Computed values

AlSr$_4$Zn [P4/mmm, tetragonal] by PBEsol -> phonon-limited resistivity at 300 K 36.1 μΩ cm
HfNiP [P$\bar{6}$m2, hexagonal] by r²SCAN -> phonon-limited resistivity at 300 K 45.1 μΩ cm
CHf$_4$N$_2$ [I4/mmm, tetragonal] by PBEsol -> phonon-limited resistivity at 300 K 31.8 μΩ cm
MoPtRuW [Pmmm, orthorhombic] by PBEsol -> phonon-limited resistivity at 300 K 11.5 μΩ cm